Q: What does PBEsol on HSE06 geometries give for C on the O site in ZnO (charge 0, spin 1, about C1 symmetry, nucleus: Zn with 3 O at 1.96 to 2.01 Å and 1 C at 2.01 Å, 2.01 Å from the atom with the most spin) (remark: the isotropic part lacks core polarization)?
A: The isotropic part of the zinc-67 hyperfine coupling is 23.9 MHz and the ⁶⁷Zn anisotropic hyperfine constant b (A∥ = a + 2b) is 5.32 MHz.